| Formula | Symmetry | Case | Theory | Remark | Result | observed |
|---|---|---|---|---|---|---|
| CaRhAsF | P4/nmm | neutral Ca vacancy, 32-atom cell | DFT-HSE06 | - | density of states within about 0.4 eV of the Fermi energy 0.261 states/eV per atom | - |
| HfRh6SiP3 | No. 174 | Va_P^0, 33 atoms/cell | MS-B86bl | - | density of states within about 0.4 eV of the Fermi energy 0.484 states/eV per atom | - |
| ZrTi3V8 | P3m1 | Hf substituting for V (site 1 of 4), 1 in 24 | DFT-HSE06 | - | density of states within about 0.4 eV of the Fermi energy 1.123 states/eV per atom | - |
| ordered NbWS3.5Te0.5 | No. 8 | Bi_Nb (6-fold site), 1-in-8 replacement | rev-vdW-DF2 | doubtful: the cells may differ in a second way, such as a distortion that only some of them made, so their differences needn't come from the stated change | density of states within about 0.4 eV of the Fermi energy 0.393 states/eV per atom | - |
| SrZr2Pt2 | No. 139 | - | optB88-vdW | - | density of states within about 0.4 eV of the Fermi energy 0.575 states/eV per atom | - |
| Ga4BiSb3 | No. 215 | - | DFT (LDA) | - | density of states within about 0.4 eV of the Fermi energy 0.067 states/eV per atom | - |
| Sn5BiSb4 | No. 69 | As_Sn (next to 1 Bi and 5 Sb), 1-in-15 replacement | DFT (LDA) | - | density of states within about 0.4 eV of the Fermi energy 0.506 states/eV per atom | - |
| Ni5GaAs | No. 123 | - | DFT-PBEsol | - | density of states within about 0.4 eV of the Fermi energy 0.448 states/eV per atom | - |
| Si7C | Pm | P substituting for Si (site 5 of 7), 3.57% P | DFT-PBEsol | - | density of states within about 0.4 eV of the Fermi energy 0.151 states/eV per atom | - |
| Zr3Ti3Ge2Si | No. 157 | Va_Ti^0, 27 atoms/cell | r2SCAN+D3(BJ)-ATM | - | density of states within about 0.4 eV of the Fermi energy 0.772 states/eV per atom | - |
| manganese aluminum (MnAl) | No. 221 | - | r2SCAN-L | - | density of states within about 0.4 eV of the Fermi energy 0.750 states/eV per atom; spin polarisation near the Fermi level -23.78 %; highest spin magnetic moment among all atomic sites 2.964 Bohr magnetons | MnAl (τ, P4/mmm): ordered moment 1.94 μB (for Mn) |
| Ca3Cu3Zn8 | No. 12 | Va_Zn^0 (5-fold site), 28 atoms/cell | DFT-r2SCAN | - | density of states within about 0.4 eV of the Fermi energy 0.413 states/eV per atom | - |
| BaSr2Ag6 | P6/mmm | neutral Ba-on-Sr antisite, 27-atom cell | DFT-r2SCAN | - | density of states within about 0.4 eV of the Fermi energy 0.384 states/eV per atom | - |
| Sc4HfNi5 | P4/mmm | neutral Hf vacancy, 40-atom cell | DFT-PBEsol | - | density of states within about 0.4 eV of the Fermi energy 0.718 states/eV per atom | - |
| Au3Sb2 | No. 72 | P_Sb, 25% P-doped | DFT-r2SCAN | - | density of states within about 0.4 eV of the Fermi energy 0.404 states/eV per atom | - |
| Nb4MoCN4 | P3m1 | neutral C vacancy, 40-atom cell | DFT-r2SCAN | - | density of states within about 0.4 eV of the Fermi energy 0.264 states/eV per atom | - |
| Sn5Ge11 | P1 | neutral Sn vacancy (site 1 of 5), 48-atom cell | HISS | - | density of states within about 0.4 eV of the Fermi energy 0.127 states/eV per atom | - |
| VAgGa | No. 129 | Mo_V, 1-in-8 replacement | DFT (LDA) | - | density of states within about 0.4 eV of the Fermi energy 0.507 states/eV per atom | - |
| La3IrAu | No. 63 | - | HISS | - | density of states within about 0.4 eV of the Fermi energy 0.701 states/eV per atom | - |
| MoCu3Se4 | No. 215 | Cl_Se, 1-in-16 replacement | DFT (LDA) | - | density of states within about 0.4 eV of the Fermi energy 0.733 states/eV per atom | - |
| SrCaAg | No. 107 | Va_Sr^0, 27 atoms/cell | DFT-HSE06 | - | density of states within about 0.4 eV of the Fermi energy 0.714 states/eV per atom | - |
| Hf2NbTe6 | - | Va_Te^0 (next to 3 Hf) in a sheet, 27 atoms/cell | optB88-vdW | - | density of states within about 0.4 eV of the Fermi energy 0.437 states/eV per atom | - |
| Sc3Ge2 | No. 148 | - | HSE12s | - | density of states within about 0.4 eV of the Fermi energy 0.489 states/eV per atom | - |
| Fe3Te8 | R-3 | Mn substituting for Fe, 1 in 9 | DFT-r2SCAN | - | density of states within about 0.4 eV of the Fermi energy 0.404 states/eV per atom; net spin magnetization integrated over the cell 14.97 Bohr magnetons; highest spin magnetic moment among all atomic sites 4.088 Bohr magnetons | - |